First-principles data

reaction Zn(C2H5)(acac)* → Zn(acac)* + C2H5* on Ir(111), acac: acetylacetonate / rev-vdW-DF2 (remark: this method missed its lab check) / activation energy (E_a) relative to the adsorbed reactant state: 0.10 eV / transition-state energy referenced to the vapour-phase reactant: -2.46 eV
amorphous phase of In-Ga-Zn-O with 5:1:6 cation stoichiometry, In atom (bonded to 5 O at 2.07 to 2.20 Å), defect-free, quenched sample 1 / r²SCAN with semicore states (remark: such values missed their lab check, which had only other elements; a learned potential made the glass) / ¹¹⁵In nuclear quadrupole coupling constant (C_Q): 204 MHz
a-InZnO (In:Zn = 1:3), Zn atom (with a share of the trapped electrons; neighbours O at 2.00, 2.03 and 2.10 Å; nearest metal Zn at 2.52 Å; 2.41 Å from the defect) at interstitial H (charge -1; as a hydroxyl; nearest metals Zn at 2.2 Å, Zn at 2.4 Å, Zn at 2.4 Å, Zn at 2.4 Å and Zn at 2.4 Å) / r²SCAN ΔSCF (remark: not checked against measurements; a learned potential made the glass; it may ionize in a larger cell; metals trap two of the electrons, and in HSE06 such forms are almost never as stable as charge +1; without the cell's charged background, about 0.2 eV higher per unit of positive charge) / Zn 2p XPS binding energy shift vs. the mean over Zn atoms in the defect-free film: -0.15 eV
SiH2F2* -> SiH2F* + F* on IrSi(011) with Si termination, in the b < a < c setting / r²SCAN+rVV10//rev-vdW-DF2 (remark: the same calculation in rev-vdW-DF2 missed its lab check; the path may rise further; only an estimate, as no saddle converged) / activation energy (E_a) relative to the adsorbed reactant state: 0.37 eV / transition-state energy referenced to the vapour-phase reactant: 0.03 eV
the reaction CHC* → CH* + C* on Al-terminated Al3Ta(110) / rev-vdW-DF2 (remark: this method missed its lab check; the saddle has no imaginary mode on a rigid slab) / activation energy (E_a) relative to the adsorbed reactant state: 1.14 eV
C15 Al2Sc, r2SCAN structure / DFT-HSE06 / average carrier speed at the Fermi level: 6.00 ×10⁵ m/s
gaseous (diethylamino)silane (SiH3(NEt2)), C atom (bonded to 2 H, N and C; one of 2 alike), isolated molecule / r²SCAN ΔSCF on r²SCAN+rVV10 geometries / C 1s XPS binding energy on the vacuum scale with single-line experimental calibration: 291.38 eV / C 1s binding energy shift relative to C bonded to 4 H in gas-phase CH4: 0.54 eV / C 1s initial-state shift vs. C bound to 4 H in CH4(g): 1.38 eV / C 1s BE shift due to final-state effects, referenced to C with 4 bonded H neighbors in CH4 vapor: -0.84 eV
amorphous phase of In-Ga-Zn-O with 1:2:1 cation stoichiometry, O atom (bonded to 1 Ga and 2 Zn at 1.84 to 1.95 Å), defect-free, quenched sample 1 / DFT-r2SCAN (remark: such values missed their lab check; a learned potential made the glass) / C_Q(¹⁷O): 5.72 MHz / quadrupolar asymmetry parameter η_Q: 0.35
bare Rh(111), N atom (bonded to 3 H, and to Rh of the surface) of intact adsorbed NH3, coverage 1.01 per nm² / r²SCAN on r²SCAN+rVV10 geometries / Bader charge on N in the ground state: -1.20 e / final-state Bader charge of N, including the core-hole charge: -1.36 e / Bader electron gain ΔN of the adsorbate in response to core ionization (overestimates the transferred charge): 0.50
(CH)_S in free-standing monolayer 2H-WS2 / dielectric-dependent range-separated hybrid r²SCAN (remark: such values missed their lab check) / acceptor level (-1/0) above E_v: 0.91 eV / acceptor level (-1/0) below E_c: 2.02 eV / (0/-1) charge transition level relative to the vacuum level: -5.52 eV
pristine (-111) facet of m-HfO2, Cl atom (in Cl3Hf; bonded to Hf, and to Hf of the surface; one of 2 alike) of the adsorbed product of the step HfCl4 → HfCl3* + Cl*, coverage 0.76 per nm² / r²SCAN ΔSCF on r²SCAN+rVV10 geometries (remark: its lab check passed, but had no case like this; the product may have lower forms) / BE(Cl 2p3/2) relative to E_vac of the surface prior to adsorption (single-line experimental calibration): 203.94 eV
clean TiN(100) surface, surface N atom (bonded to 5 Ti, and to N of the adsorbate; level with the adsorbate-free surface's top heavy atom) beside reacted NF3 (split into N (on N and Ti) and 3 × F (on Ti)), coverage 0.86 per nm² / r²SCAN ΔSCF on r²SCAN+rVV10 geometries (remark: its lab check passed, but had no case like this; other products may be lower) / N 1s core-level binding energy relative to E_F (calibrated against one experimental peak): 398.26 eV / ΔE_B(N 1s) relative to the substrate line: 1.05 eV / initial-state N 1s chemical shift referenced to the substrate signal: 0.99 eV / relaxation contribution to the N 1s chemical shift with respect to the substrate peak: 0.06 eV
Si substituting for Al at the Σ3 (111)[1-10] symmetric tilt grain boundary in CsCl-type NiAl, 1.76 solute atoms per nm² / r²SCAN + Landauer transport (remark: this method missed its lab check on pure metals' clean boundaries; may not be converged) / solute-induced increase in specific grain boundary resistance: 0.031 fΩ m² / ASR (area-specific resistance): 0.731 fΩ m² / mean probability of electron backscattering at the interface: 44.1 % / Landauer conductance per unit area: 0.6038 ×10¹⁵ S/m²
bimolecular gas-phase exchange AlCl3 + AlH(CH3)2 → AlHCl2 + Al(CH3)2Cl / CCSD(T)//ωB97X-D3(BJ) (remark: not checked against measurements) / ΔH_rxn at 298 K: -26.3 kJ/mol
Zn impurity at the Sigma 3 (112) symmetric tilt boundary about [1-10] in bcc Mo, one solute atom per 0.73 nm² / DFT-r2SCAN (remark: only its sign was checked against measurements) / solute-induced change in the work of separation per solute atom in the Rice-Wang model, lowest-energy site on either fracture surface (negative = embrittling): -1.00 eV / ΔW_sep (solute at its lowest-energy fracture-surface site): -0.22 J/m2
monoclinic Ga2O3, substitutional Ni on the Ga site, on the Ga site with 6 O neighbours at a mean 2.00 Å, net spin 0 μB at charge +1 and 1 μB at charge 0 / HISS (remark: such barriers missed their lab check, and real ones can be far lower) / ΔE_b for e⁻ capture (Marcus), initial charge state +1: 1.98 eV
clean (0001) facet of α-phase Al2O3, ordered monolayer of the thiol C8H18S (R-SH → RS* + H*, R = octyl, H* on a surface anion), 3.41 molecules per nm², 2 per cell / BEEF-vdW on rev-vdW-DF2 geometries (remark: this kind of calculation missed its lab check; such changes were mostly too negative) / WF shift vs. uncoated substrate (flat-band vacuum-level step): 1.08 eV
amorphous Ga-Zn oxide (Ga:Zn = 1:5), O atom (bonded to 1 Ga and 2 Zn; 3.76 Å from the defect) at interstitial H (charge -1; as a hydroxyl; nearest metals Zn at 2.2 Å, Ga at 2.3 Å, Zn at 2.5 Å, Zn at 2.6 Å and Zn at 2.7 Å) / DFT-r2SCAN (remark: such values missed their lab check; a learned potential made the glass; metals trap two of the electrons, and in HSE06 such forms are almost never as stable as charge +1; includes a lasting rearrangement of the glass) / C_Q(¹⁷O): 2.48 MHz / quadrupolar asymmetry parameter η_Q: 0.86
AuLaSn (P63mc), r2SCAN structure / DFT-HSE06 (remark: its Fermi surface is small, so slight doping could change this greatly) / average carrier speed at the Fermi level: 5.61 ×10⁵ m/s
polar orthorhombic (Pca21) Hf0.5Zr0.5O2 with Al on 3.12% of the cation sites and Ta on 3.12% of the cation sites, stress-free, one quasi-random Hf15Zr15AlTaO64 cell, uniform polarization reversal with the polar and spacer layers swapping roles / DFT (LDA) (remark: the same calculation in r2SCAN+rVV10 missed its lab check; another path to the same state is lower; real films switch at far lower fields) / forward intrinsic coercive field (maximum-slope estimate from the switching path): 17.5 MV/cm / intrinsic E_c from the steepest slope of the path (backward): 18.3 MV/cm
an isolated pair of neutral Al and Zn atoms, lowest electronic state found, classical scattering by the repulsive part of the potential, by centre-of-mass energy / scalar-relativistic MP2 (remark: not checked against measurements) / momentum transfer cross-section σ_mt at a collision energy of 100 eV: 2.93 Å² / momentum transfer cross-section σ_mt at a collision energy of 300 eV: 1.75 Å² / momentum transfer cross-section σ_mt at a collision energy of 1000 eV: 0.864 Å² / momentum transfer cross-section σ_mt at a collision energy of 3000 eV: 0.398 Å²
Au2ScAl (Fm-3m), r2SCAN structure / r²SCAN + SOC / average carrier speed at the Fermi level: 8.05 ×10⁵ m/s
amorphous In-Ga-Zn oxide (In:Ga:Zn = 1:3:2), Ga atom (bonded to 4 O; 3.75 Å from the defect) at interstitial H (charge -1; as a hydroxyl; nearest metals Zn at 2.4 Å, In at 2.7 Å, In at 2.8 Å, Ga at 2.8 Å and Ga at 3.0 Å) / DFT-r2SCAN (remark: not checked against measurements; a learned potential made the glass; it may ionize in a larger cell; metals trap two of the electrons, and in HSE06 such forms are almost never as stable as charge +1; without the cell's charged background, about 0.2 eV higher per unit of positive charge; with the core hole its sign may differ) / Ga 1s binding energy shift without final-state effects, relative to the Ga average in the defect-free film: -0.43 eV / initial-state Ga 1s core-level shift (CLS) from the same atom's binding energy in the pristine structure: -0.18 eV
aqueous [VO(HO2)(O2)(H2O)], roughly pentagonal pyramidal, singlet, ligand bound by 3 O and 1 OH, protonated at coordinated O; ligand, in any protonation state: peroxide / B3LYP-D4/C-PCM with no outer waters / length of the shortest bond between V and the ligand's O: 1.823 Å / longest bond length from V to the ligand's O: 1.869 Å / bond length from V to the ligand's OH: 2.058 Å / length of the terminal V–oxo bond: 1.584 Å / V–O distance to the aqua ligand: 2.058 Å